{"compound": "tetragonal AlPt", "space_group": "No. 129", "method": "r2SCAN meta-GGA", "reflectance at 589 nm [%]": 58.87, "refractive index at a wavelength of 589 nm": 1.647, "absorption index k at 589 nm": 3.002, "absorption index k at 193 nm": 1.784}
{"compound": "tetragonal lithium peroxide", "space_group": "No. 136", "method": "MS2", "reflectance at 589 nm [%]": 6.008, "refractive index at a wavelength of 589 nm": 1.649, "absorption index k at 589 nm": 0.000, "refractive index at a wavelength of 193 nm": 2.019, "absorption index k at 193 nm": 0.008}